Calculated properties

We ran r2SCAN on an O atom (bonded to 3 Ga; 2.89 Å from the defect) at an O vacancy holding one H (charge -1; as H on metal; the missing O was bonded to 3 Ga; nearest metals Ga at 1.9 Å, Ga at 1.9 Å, Ga at 2.0 Å, Ga at 2.6 Å and Ga at 3.2 Å) in Ga2O3 in the amorphous state (remark: such values missed their lab check; a learned potential made the glass; metals trap two of the electrons) and found that its C_Q(¹⁷O) is 4.56 MHz and its asymmetry parameter η of the electric field gradient tensor is 0.51. We ran transition-state theory on HSE06-D3(BJ)//r²SCAN+rVV10 with a CCSD(T) cluster correction on the etch step (*N)2(*NH)SiH + H2O(g) → (*N)(*NH)SiH(OH) + *NH (H2O breaking the Si-N back bond (to *N)) on β-Si3N4(0001) at 6.0 Si-H/nm² plus 6.0 NH/nm² (A_cell = 1.50 nm²) (remark: r2SCAN+rVV10 missed its lab check on barriers) and found that its log10(r/s⁻¹) for barrier crossing per vacant site from the gas at 1 Torr and 25 °C is -18.8, its log10(r/s⁻¹) for barrier crossing per vacant site from the gas at 1 Torr and 250 °C is -10.0, its log10(r/s⁻¹) for barrier crossing per vacant site from the gas at 1 Torr and 600 °C is -5.2, its log10 of the rate constant in s⁻¹ for reaction from the adsorbed state at 25 °C is -13.6, its log10 of the rate constant in s⁻¹ for reaction from the adsorbed state at 250 °C is -2.8 and its log10 of the rate constant in s⁻¹ for reaction from the adsorbed state at 600 °C is 3.0. We ran r²SCAN+rVV10 on rev-vdW-DF2 geometries on an ordered monolayer of the carboxylic acid C11H5F17O2 (R-COOH → RCOO* + ½ H2, R = 1H,1H,2H,2H-perfluorodecyl) on bare Ag(111) surface (coverage 3.47 molecules nm⁻², 1 per surface cell) (remark: this kind of calculation missed its lab check; such changes were mostly too negative) and found that its WF shift vs. uncoated substrate is 1.56 eV. When Sn-doped orthorhombic Pbcn HfO2 with 6.25% of cation sites doped (polar-phase (111) in-plane lattice, ε∥ = +2%, this phase in its lowest-energy epitaxial orientation, single quasirandom Hf30Sn2O64 supercell) is calculated with PBEsol (remark: not checked against measurements), the shortest lattice parameter of the pseudocubic cell is 4.991 Å, the second-longest pseudocubic lattice parameter is 5.175 Å and the largest pseudocubic lattice parameter is 5.543 Å. When interstitial Y in amorphous Ru46W28N26 (relaxation started from the biggest holes in the network, averaged over sites) is calculated with PBEsol on r²SCAN geometries (remark: the same calculation in r2SCAN missed its lab check; a learned potential made the glass; the glass settled further at some sites; an estimate, as the glass settled further at some sites; single hops understate the barrier to diffusion), the transition-state solution energy for the easiest hop, relative to bulk yttrium is -0.31 eV. We ran HISS on a platinum-on-zirconium substitution in monoclinic ZrO2 (space group No. 14) (total magnetization (μB): 0 for q = -2, 1 for q = -3) (remark: one charge is never the lowest (negative U); from an extrapolated curve; such barriers missed their lab check, and real ones can be far lower) and found that its Marcus barrier for conduction-band electron capture by the -2 charge state is 0.24 eV. When the band of the O-H stretch of OH bonded to Si (one mode per cell) at the reacting site after the step O-HfI3* + NH3 → O-HfI2(NH2)* + HI (earlier: HfI4 binds at O-H and loses I as HI) on α-cristobalite SiO2(101) surface with 4.9 single silanol groups per nm² (1.6 nm² per periodic cell) is calculated with rev-vdW-DF2 (remark: not checked against measurements; the product may have lower forms), the integrated IR absorption intensity per cell, polarised along the surface normal is 4.5 km/mol. We ran r²SCAN+rVV10 on a C atom (bonded to 3 H and C, and to Ru of the surface) of intact adsorbed Hf(MeCp)2Me(OMe) on bare Ru(0001) (coverage 0.63 per nm²) (remark: partly dissociated, with a bond stretched by over 18%; at best metastable, as a reacted form is lower) and found that its minimum C–H bond length is 1.09 Å, its distance from C to its farthest bonded H neighbor is 1.14 Å, its interatomic distance between bonded C atoms is 1.48 Å, its adsorbate–substrate bond distance d(C–Ru) is 2.61 Å and its height along the surface normal, measured from the adsorbate-free slab's topmost heavy atom is 2.6 Å.